DFT results

a-Ge₁₉Te₄₂S₃₉ (at.%) by r2SCAN with HSE06's shift (remark: a learned potential made the glass) => index of refraction at 1550 nm 3.285